amorphous In-Ga-Zn oxide (In:Ga:Zn = 10:1:1), In atom (bonded to 6 O; 2.37 Å from the defect) at interstitial H (charge -1; as a hydroxyl; nearest metals In at 2.4 Å, In at 2.5 Å, In at 2.7 Å, In at 2.9 Å and Ga at 3.2 Å) | HSE06 on r2SCAN geometries (remark: such values missed their lab check, which had only other elements; a learned potential made the glass; it may ionize in a larger cell; metals trap two of the electrons, and in HSE06 such forms are almost never as stable as charge +1; includes a lasting rearrangement of the glass) | ¹¹⁵In NQCC (C_Q) -122 MHz
amorphous ternary oxide containing indium and gallium in a mole ratio of 2 to 1, In atom (bonded to 5 O; 3.17 Å from the defect) at an O vacancy (charge 0; the missing O was bonded to 2 In and 1 Ga; nearest metals Ga at 1.5 Å, In at 1.9 Å, In at 2.4 Å, In at 3.2 Å and Ga at 3.3 Å) | r2SCAN (remark: such values missed their lab check, which had only other elements; a learned potential made the glass) | ¹¹⁵In NQCC (C_Q) 184 MHz | asymmetry parameter of the nuclear quadrupole interaction 0.09
amorphous ternary oxide containing indium and zinc in a mole ratio of 2 to 1, In atom (with a share of the trapped electrons; neighbours O at 2.10, 2.12 and 2.21 Å; nearest metal In at 2.85 Å; 2.49 Å from the defect) at interstitial H (charge -1; as a hydroxyl; nearest metals Zn at 2.4 Å, In at 2.5 Å, Zn at 2.6 Å, In at 2.8 Å and In at 3.1 Å) | r2SCAN (remark: such values missed their lab check, which had only other elements; a learned potential made the glass; metals trap two of the electrons, and in HSE06 such forms are almost never as stable as charge +1; includes a lasting rearrangement of the glass) | ¹¹⁵In NQCC (C_Q) -302 MHz | asymmetry parameter of the nuclear quadrupole interaction 0.15
amorphous In-Zn oxide (In:Zn = 1:1), In atom (bonded to 4 O; 3.74 Å from the defect) at an O vacancy (charge 0; the missing O was bonded to 3 In and 1 Zn; nearest metals Zn at 1.6 Å, In at 2.0 Å, In at 2.0 Å, In at 2.9 Å and In at 3.1 Å) | LAK on r2SCAN geometries (remark: such values missed their lab check, which had only other elements; a learned potential made the glass) | ¹¹⁵In NQCC (C_Q) 245 MHz
amorphous In-Zn oxide (In:Zn = 5:1), In atom (bonded to 4 O; to 5 O without the defect; 2.70 Å from the defect) at interstitial H (charge -1; as a hydroxyl; nearest metals In at 2.7 Å, In at 2.7 Å, In at 2.9 Å, In at 3.3 Å and In at 3.3 Å) | HSE06 on r2SCAN geometries (remark: such values missed their lab check, which had only other elements; a learned potential made the glass; metals trap two of the electrons, and in HSE06 such forms are almost never as stable as charge +1; includes a lasting rearrangement of the glass) | ¹¹⁵In NQCC (C_Q) 237 MHz
amorphous ternary oxide containing indium and gallium in a mole ratio of 1 to 1, In atom (bonded to 6 O; 3.50 Å from the defect) at interstitial H (charge -1; as H on metal; nearest metals Ga at 1.7 Å, In at 1.9 Å, Ga at 2.9 Å, Ga at 3.0 Å and In at 3.5 Å) | HSE06 on r2SCAN geometries (remark: such values missed their lab check, which had only other elements; a learned potential made the glass; usually not the lowest form at this charge) | ¹¹⁵In NQCC (C_Q) -295 MHz
amorphous InGaZnO_x (In/Ga/Zn molar ratio 3/2/1), In atom (bonded to 7 O; to 6 O without the defect; 2.75 Å from the defect) at interstitial H (charge -1; as a hydroxyl; nearest metals Ga at 2.6 Å, Ga at 2.6 Å, In at 2.6 Å, Ga at 2.6 Å and In at 2.7 Å) | LAK on r2SCAN geometries (remark: such values missed their lab check, which had only other elements; a learned potential made the glass; it may ionize in a larger cell; metals trap two of the electrons, and in HSE06 such forms are almost never as stable as charge +1) | ¹¹⁵In NQCC (C_Q) -150 MHz
amorphous InGaZnO_x (In/Ga/Zn molar ratio 3/1/1), In atom (with a share of the trapped electrons; neighbours O at 2.11, 2.16, 2.16 and 2.20 Å; nearest metal Zn at 2.58 Å; 2.67 Å from the defect) at interstitial H (charge -1; as a hydroxyl; nearest metals Ga at 2.5 Å, In at 2.6 Å, In at 2.7 Å, Zn at 2.8 Å and In at 2.8 Å) | r2SCAN (remark: such values missed their lab check, which had only other elements; a learned potential made the glass; it may ionize in a larger cell; metals trap two of the electrons, and in HSE06 such forms are almost never as stable as charge +1; the sign means little, as η is near 1) | ¹¹⁵In NQCC (C_Q) 159 MHz | asymmetry parameter of the nuclear quadrupole interaction 0.90
amorphous ternary oxide containing indium and gallium in a mole ratio of 3 to 1, In atom (bonded to 5 O and 1 H; to 5 O without the defect; 2.09 Å from the defect) at an O vacancy with one H 2.6 Å away (charge -1; as H on metal; the missing O was bonded to 3 In; the metals nearest to the vacant site are In at 1.6 Å, In at 2.2 Å, In at 2.5 Å, In at 2.8 Å and Ga at 3.0 Å) | LAK on r2SCAN geometries (remark: such values missed their lab check, which had only other elements; a learned potential made the glass; it may ionize in a larger cell; metals trap two of the electrons, and in HSE06 such forms are almost never as stable as charge +1) | ¹¹⁵In NQCC (C_Q) 200 MHz
amorphous InGaZnO_x (In/Ga/Zn molar ratio 2/1/3), In atom (bonded to 6 O at 2.15 to 2.37 Å), defect-free, quenched sample 5 | r2SCAN (remark: such values missed their lab check, which had only other elements; a learned potential made the glass) | ¹¹⁵In NQCC (C_Q) 77 MHz | asymmetry parameter of the nuclear quadrupole interaction 0.44
amorphous InGaZnO_x (In/Ga/Zn molar ratio 2/3/1), In atom (bonded to 6 O; 2.64 Å from the defect) at interstitial H (charge +1; as a hydroxyl; nearest metals Ga at 2.5 Å, In at 2.6 Å, Ga at 2.7 Å, In at 2.9 Å and Ga at 2.9 Å) | r2SCAN (remark: such values missed their lab check, which had only other elements; a learned potential made the glass; the sign means little, as η is near 1) | ¹¹⁵In NQCC (C_Q) -348 MHz | asymmetry parameter of the nuclear quadrupole interaction 0.96
amorphous In-Ga oxide (In:Ga = 1:5), In atom (bonded to 6 O; 3.98 Å from the defect) at an O vacancy with two H 4.0 and 5.8 Å away (charge +2; as one H on metal and a hydroxyl; the missing O was bonded to 3 Ga; the metals nearest to the vacant site are Ga at 2.1 Å, Ga at 2.2 Å, Ga at 2.6 Å, Ga at 2.8 Å and Ga at 3.0 Å) | LAK on r2SCAN geometries (remark: such values missed their lab check, which had only other elements; a learned potential made the glass; includes a lasting rearrangement of the glass; the sign means little, as η is near 1) | ¹¹⁵In NQCC (C_Q) -160 MHz
low-density non-crystalline InGaZnO$_4$ (mass density 5.24 g/cm³), In atom (with a share of the trapped electrons; neighbours O at 2.11, 2.21, 2.27 and 2.59 Å; H at 2.08 Å; nearest metal In at 2.84 Å; 1.55 Å from the defect) at an O vacancy holding one H (charge -1; as H on metal; the missing O was bonded to 2 In and 1 Zn; nearest metals In at 1.5 Å, In at 1.8 Å, Zn at 2.1 Å, Ga at 3.3 Å and Zn at 3.5 Å) | LAK on r2SCAN geometries (remark: such values missed their lab check, which had only other elements; a learned potential made the glass; it may ionize in a larger cell; metals trap two of the electrons, and in HSE06 such forms are almost never as stable as charge +1) | ¹¹⁵In NQCC (C_Q) 208 MHz | asymmetry parameter of the nuclear quadrupole interaction 0.26
a-In$_2$O$_3$, In atom (bonded to 6 O; to 5 O without the defect; 2.61 Å from the defect) at an O vacancy holding two H (charge +2; as one H on metal and a hydroxyl; the missing O was bonded to 4 In; nearest metals In at 2.1 Å, In at 2.1 Å, In at 2.4 Å, In at 2.6 Å and In at 3.5 Å) | LAK on r2SCAN geometries (remark: such values missed their lab check, which had only other elements; a learned potential made the glass) | ¹¹⁵In NQCC (C_Q) -285 MHz